Computed values

Crystal; Space group; System; Theory; Remark; Result
CuYTeS; P21/c, No. 14; nitrogen on the tellurium site; r²SCAN with HSE06 band edges; -; "transition level above valence band (0/-1) 0.01 eV; transition level below conduction band (0/-1) 1.12 eV"
SnO; Pmn21, No. 31; indium on the tin site; HSE06 hybrid DFT; -; "transition level above valence band (+1/0) 0.20 eV; transition level below conduction band (+1/0) 1.88 eV; transition level above valence band (0/-1) 0.84 eV; transition level below conduction band (0/-1) 1.24 eV"
Y2Se3; Fddd; Y vacancy, site 16g at 0.12 0.12 0.38; r²SCAN+rVV10 with HSE06 band edges; further charges may be stable; "transition level above valence band (+1/-1) 0.70 eV; transition level below conduction band (+1/-1) 1.38 eV; transition level above valence band (-2/-3) 1.06 eV; transition level below conduction band (-2/-3) 1.02 eV"
monoclinic HfO2; -; sulfur on the oxygen site neighboring the hydrogen interstitial; HSE06 hybrid DFT; "S_O–H_i(+7) is lower with its parts further apart; S_O–H_i(+7) may not be converged; S_O–H_i(+5) may not be converged; a level of S_O–H_i may be missing"; "transition level above valence band (+7/+5) 0.81 eV; transition level below conduction band (+7/+5) 4.88 eV"